Computed values

## Al<sub>5</sub>Sc<sub>3</sub> (#65)
DFT (r2SCAN) results
volume: 18 Å³ per atom